Calculated properties

Formula  Case  Theory  Remark  Infrared intensity (per cell, field normal to the surface) [km/mol]
(101) surface of α-cristobalite SiO2 with 4.9 Q³ silanols/nm²  band of the bend of CH bonded to two C and Ru (mixed with the C-C stretch of CH bonded to two C and Ru; umbrella of CH3 bonded to C; the highest in wavenumber of 5 such; 2 modes per cell) at the reacting site after the step O-H* + Ru(EtCp)(dmpd) → O-Ru(EtCp)* + Hdmpd (dmpd = 2,4-dimethylpentadienyl), 1.6 nm² surface cell  rev-vdW-DF2  not checked against measurements; the product may have lower forms  1.4
otherwise H-terminated Si(110)  band of the Si-H stretch of SiH bonded to three Si (2 modes per cell) at the reacting site before the step PH3(g) → PH2* + H* (at two bonded surface atoms (bare Si and bare Si)), 1.3 nm² surface cell  DFT (PBEsol)  not checked against measurements  16